{"formula": "alpha-quartz GeO2", "sg": "P3121", "case": "Al on Ge's site, net spin 2 μB at charge +1 and 1 μB at charge 0, in a metastable form at charge +1", "xc": "r2SCAN", "remark": "one charge would lose its carrier to a band", "mass-weighted displacement ΔQ between the charge states (+1/0) [amu^½ Å]": 1.50, "largest displacement of an atom between the charge states (+1/0) [Å]": 0.12}
{"formula": "Janus monolayer SnGeS2 of SnS type with Ge–S in the top sublayer and Sn–S in the bottom sublayer", "case": "polar displacement along the zigzag axis, polar-form lattice", "xc": "LDA", "remark": "not checked against measurements", "energy relative to the polar form [meV per 4-atom cell]": 63.68}
{"formula": "interstitial-type Cl defect near the boundary of a SiO2 layer on Si3N4", "case": "2.5 Å from interface 2 in a-SiO2, bonded to 1 N for q = +1 and to 1 Si for q = -1", "xc": "HSE06", "remark": "one site in one model; its depth differs with its charge; this method missed its lab check; includes rebonding", "vertical level above valence band of amorphous Si3N4 (charge +1 to 0) [eV]": 3.62, "relaxation energy after the vertical transition (charge +1 to 0) [eV]": 3.26, "mass-weighted displacement ΔQ between the charge states (+1/0) [amu^½ Å]": 7.8}
{"formula": "4H-SiC", "sg": "P6_3mc, No. 186", "case": "complex formed by a Cl atom occupying a C lattice site and a P atom occupying a Si lattice site, 4H polytype, charge -1, spin 1/2, on the hexagonal site of C and the quasi-cubic site of Si, about C1 symmetry, nucleus: Si with 4 C at 1.88 to 1.90 Å, 2.67 Å from the atom with the most spin", "xc": "DD-PBE0 on HSE06 geometries", "net spin on the atom (in its Voronoi cell) [electrons]": 0.064}
{"formula": "scandium-doped HfO2 in the polar Pca2_1 phase, Sc on 12.5% of cation sites with compensating V_O on 3.12% of O sites", "case": "(111) film with εxx = εyy = +2% in the film plane, one Hf28Sc4O62 SQS supercell, homogeneous reversal via space group Pbcm, O atoms traversing the cation planes", "xc": "HSE06 on r2SCAN+rVV10 geometries", "calculated band gap (at the transition state) [eV]": 5.15}
{"formula": "a-Ga-Zn-O (cation ratio Ga:Zn = 1:5)", "case": "Zn atom (bonded to 4 O; 2.44 Å from the defect) at interstitial H (charge -1; as a hydroxyl; nearest metals Zn at 2.2 Å, Zn at 2.4 Å, Zn at 2.4 Å, Zn at 2.4 Å and Zn at 2.8 Å)", "xc": "r2SCAN", "remark": "such values missed their lab check; a learned potential made the glass; it may ionize in a larger cell; metals trap two of the electrons, and in HSE06 such forms are almost never as stable as charge +1; includes a lasting rearrangement of the glass", "quadrupole coupling C_Q of ⁶⁷Zn [MHz]": -11.6, "field-gradient asymmetry η": 0.86}
{"formula": "zircon-type HfSiO4", "case": "Fe atom occupying a Hf lattice site, charge +1, spin 7/2, about C1 symmetry, nucleus: Si with 4 O at 1.60 to 1.66 Å, 3.32 Å from the atom with the most spin", "xc": "DD-PBE0 on HSE06 geometries", "remark": "the isotropic part lacks core polarization", "isotropic ²⁹Si hyperfine coupling a [MHz]": 5.66, "axial ²⁹Si hyperfine coupling b (A∥ = a + 2b) [MHz]": -0.32}
{"formula": "Ta(CH3)3Cl2* → Ta(CH3)3Cl* + Cl* step on Si-terminated TaSi2(10-12) at a CH3 precoverage of 6.5 nm⁻²", "case": "periodic surface cell of 1.53 square nanometres", "xc": "harmonic transition-state theory on r2SCAN+rVV10//rev-vdW-DF2", "remark": "the same calculation in rev-vdW-DF2 missed its lab check on clean surfaces' barriers; the saddle has no imaginary mode on a rigid slab; the surface itself rearranges; the layer rearranges into a higher form than its reference, and a lower one may exist; may be too fast, as any rise to the separated fragments isn't counted", "log10 of the reaction probability per collision from the gas (300 °C, if the layer doesn't block it)": -22.0}